Crystal; Symmetry; Case; Method; Result; lab value
AlVC2; P63mc; (10-10) surface, 5.7 Å film; PBEsol; electron affinity (EA) 4.82 eV; -
(110)-oriented β1-NiZn surface; -; 9.4 Å slab; RPBE; density of electronic states g(E) within roughly 0.2 eV on either side of the Fermi level 0.377 states/eV per atom; -
Mg2SiO4; Fd-3m; neutral Mg vacancy, 56-atom cell, from the pure elements; r2SCAN+rVV10; formation enthalpy 9.07 eV; -
hexagonal Ni3Sn; P6_3/mmc; Pb at the Sn position, substituted fraction x = 1/6; PBE; density of electronic states g(E) within roughly 0.4 eV on either side of the Fermi level 0.776 states/eV per atom; -
(111)-oriented vacancy-ordered double perovskite Rb2SnBr6 surface; -; 12.3 Å slab; HSE06@PBE; calculated smallest direct gap 2.568 eV; -
InGaO3; R-3; (0001) surface, 19.1 Å film; PBE; calculated smallest direct gap 1.552 eV; bulk InGaO3 (β-Ga2O3 type, C2/m): band gap 3.3 eV (approximate)
(110)-oriented tetragonal ScGaAl2P4 surface; P4/mmm; 7.7 Å slab; r2SCAN; WF 4.70 eV; -
(100)-oriented monoclinic WMo5 surface; C2/m; 11.5 Å slab; EAM (force field); surface energy per unit area 2.55 J/m^2; -